Computed values

1. bare Cu(111) versus methylated amorphous SiO2 (a model of SiOCH), with 2.8 Si-CH3 and 1.4 OH per nm², initial uptake of (ethylcyclopentadienyl)(pyrrolyl)ruthenium after the inhibitor (dimethylamino)trimethylsilane (100 Pa; a full layer wherever it stays), precursor at 10 Pa: transition-state theory on optB88-vdW//r2SCAN+rVV10 (no better than guessing on published processes) (remark: r2SCAN+rVV10 missed its lab check on sticking probabilities; first steps on ideal surfaces, not a film's selectivity; one patch of a glass that a learned potential made; the limits are for a further step that takes 1 s or no time; the slab may have a lower form; this approach missed its lab check on selectivity; uptake on Cu(111) may be too high; uptake on SiOCH is rough) lower limit of log10 of the uptake rate on Cu(111) over that on SiOCH (150 °C) 7.6, lower limit of log10 of the uptake rate on Cu(111) over that on SiOCH (250 °C) 4.4, lower limit of log10 of the uptake rate on Cu(111) over that on SiOCH (350 °C) 3.2, upper limit of log10 of the uptake rate on Cu(111) over that on SiOCH (150 °C) 14.7, upper limit of log10 of the uptake rate on Cu(111) over that on SiOCH (250 °C) 8.4, upper limit of log10 of the uptake rate on Cu(111) over that on SiOCH (350 °C) 6.4